First-principles data

EAM (force field) predicts that Co2Pt2PdNi (No. 12) has a lowest optical phonon at the zone centre (negative if imaginary) of 81.60 cm⁻¹.